orthorhombic beryllium silicon nitride was studied in the Bethe-Salpeter equation for an X-ray absorption spectrum (on r2SCAN's bands), where its Be K-edge XANES first-peak cross section (BSE) equals 6.100 Mb. Within r2SCAN meta-GGA, SrPt3Be2 in #191 is found to have a phonon-limited resistivity along the most conductive direction at 300 K of 4.16 uOhm cm, an electrical resistivity anisotropy ratio (max/min) of 4.29, a phonon contribution to the resistivity at 77 K (Ziman formula, r2SCAN meta-GGA) of 1.44 uOhm cm, a r2SCAN relative temperature coefficient of the electron-phonon resistivity, d(ln ρ)/dT, at 300 K of 0.38 % per K, a Drude mean free time of electrons at 300 K from the r2SCAN functional of 16.3 fs and an intraband plasma energy at the r2SCAN level of 5.94 eV. monoclinic aluminum niobate was studied in r2SCAN meta-GGA, where its net magnetization equals 0.0 μB/atom. Within r2SCAN meta-GGA, AcI in #194 is found to have a r2SCAN resistivity of a square wire of width 8 nm at 300 K of 40.2 uOhm cm. Within linear response in PBEsol, Th2CN in R-3m is found to have an electron-phonon coupling parameter λel-ph of 0.52. Within r2SCAN+rVV10, Au2SnBr6 in Fddd is found to have a cell volume per atom of 31 Å3/atom. cesium tetrafluorobromate in #71 was studied in r2SCAN+rVV10, where its enthalpy of formation equals -1.8 eV per atom. NaBeAs in #194 was studied in HSE06 hybrid DFT, where its calculated band gap equals 2.0 eV.